First-principles data

| Crystal | Space group | System | Theory | Remark | Result |
|---|---|---|---|---|---|
| TaGeNi12Ga2 | I4/mmm | (001) in-plane biaxial strain of -1.5% | r2SCAN meta-GGA | - | lattice constant a 4.991 Å; lattice constant c 14.36 Å; density 10.19 g/cm³; mean distance to the nearest neighbour 2.479 Å; shortest distance from Ga to its first shell of neighbours 2.479 Å; longest distance from Ga to its first shell of neighbours 2.545 Å |
| ordered BaS0.25Se0.75 | R-3m | - | PET-MAD-S 1.6 (machine-learned potential) | without LO-TO splitting | top optical phonon 218 cm⁻¹ |
| zinc blende Si0.5Ge0.5 | F-43m | +1% axial strain in the [001] direction | OFR2 | - | mean electron mass 0.28 electron masses |
| Al2Ga5Sb7 | I-4m2 | +2.4% axial strain along [001] at fixed cross-section | HSE06 hybrid DFT | - | calculated band gap 0.90 eV |
| MoCrV2 | P4/mmm | - | GGA-PBEsol | - | volume 13.0 Å³ per atom |
| Bi2PbCa4O2 | Pmm2 | - | LAK | - | energy of formation -1.59 eV per atom |
| Al2MoTi3 | P-3m1 | - | r2SCAN meta-GGA | - | energy of formation -0.43 eV per atom |
| Fe2Co4AlIn | P4/nmm | - | MS-PBEl | - | calculated band gap 0.00 eV |
| Ti2P2O9 | P21/c | -1.6% axial strain in the [010] direction | r2SCAN meta-GGA | doubtful | hole mass (harmonic mean over directions) 4.846 m_e |
| GaAlCo2Ir2Ca4 | C2 | - | HISS | - | density of states within about 0.2 eV of the Fermi level 0.330 states/eV per atom; spin polarisation near the Fermi level 12.12 %; largest spin moment on one atom 1.881 μB |
| ordered Cd0.75Hg0.25Te | Pmm2 | - | mTASK | - | mean electron mass 0.10 electron masses |
| TlGeSbBr6 | P312 | - | HSE06 hybrid DFT | - | lattice constant a 7.230 Å; lattice constant c 7.421 Å; density 4.340 g/cm³; mean distance to the nearest neighbour 2.874 Å |